{"formula": "CaGa₂S₄(100)", "sg": "P2₁/c", "xc": "DFT (r2SCAN)", "valence band maximum below the vacuum level [eV]": 6.25}
{"formula": "tetrarooseveltite (BiAsO₄)", "case": "(101) surface", "xc": "r²SCAN+rVV10", "valence band maximum below the vacuum level [eV]": 6.55}
{"formula": "Hg₂WO₄(010)", "sg": "C2/c", "xc": "r²SCAN+U", "valence band maximum below the vacuum level [eV]": 7.07}
{"formula": "Hg₃BeSe₄(001)", "sg": "I4̄2m", "xc": "r²SCAN+rVV10", "valence band maximum below the vacuum level [eV]": 5.53}
{"formula": "HgCd₄Te₅(112̄0)", "sg": "R3m", "xc": "r²SCAN+rVV10", "valence band maximum below the vacuum level [eV]": 5.40}
{"formula": "AlMoO₃(001)", "sg": "P2₁/m", "xc": "r²SCAN+U", "valence band maximum below the vacuum level [eV]": 5.60}
{"formula": "monoclinic Ga₂Se₃(010)", "xc": "DFT (r2SCAN)", "valence band maximum below the vacuum level [eV]": 5.67}
{"formula": "CdInAsS", "sg": "Pca21", "case": "(010) surface", "xc": "DFT (r2SCAN)", "valence band maximum below the vacuum level [eV]": 5.47}
{"formula": "Ca₂ScNbO₆(101̄)", "sg": "P2₁/c", "xc": "DFT (r2SCAN)", "valence band maximum below the vacuum level [eV]": 6.13}
{"formula": "Ga₂Al₂GeO₈(201̄)", "sg": "C2/m", "xc": "DFT (r2SCAN)", "valence band maximum below the vacuum level [eV]": 8.24}
{"formula": "Rb₂Pd₃S₄(001)", "sg": "Fmmm", "xc": "r²SCAN+rVV10", "valence band maximum below the vacuum level [eV]": 3.78}
{"formula": "K₂PdF₄(001)", "sg": "C2/m", "xc": "r²SCAN+rVV10", "valence band maximum below the vacuum level [eV]": 5.31}